Q: What does r²SCAN+rVV10 give for rock salt ZnO with Ge on 2.08% of the cation sites and compensating vacancies on 2.08% of the cation sites (stress-free, one quasi-random Zn46GeO48 cell)?
A: The volume per cation site is 19.20 Å^3.

Q: What does r²SCAN+rVV10 give for layered hexagonal GaN co-doped with 37.5 cat% Mg and 12.5 cat% W, held flat (fully relaxed, single Ga24Mg18W6N48 SQS) (remark: an electronic state is unsure)?
A: The volume per cation site is 23.14 Å^3 and the ratio of the c to the a lattice parameter is 1.310.

Q: What does r²SCAN+rVV10 give for AlN, layered hexagonal, buckling suppressed by constraint, Si dopant on 6.25% and compensating V_cation on 2.08% of cation sites (wz (0001) in-plane lattice, ε∥ = +3%, 1 SQS, Al44Si3N48)?
A: The volume per cation site is 18.72 Å^3, the ratio of the c to the a lattice parameter is 1.335 and the average biaxial film stress σf (compressive negative) is -13.2 GPa.

Task: estimate the r²SCAN+rVV10 result for Mg and Si co-doped wurtzite AlN (16.7% and 16.7% of cation sites, respectively) (uniform switching path through layered-hexagonal, (0001) film, ε_biax = -2%, one quasirandom Al32Mg8Si8N48 cell).
Answer: volume per cation site (TS) 18.96 Å^3, ratio of lattice constants c/a at the transition state 1.538 and calculated band gap Eg (at the transition state) 3.6 eV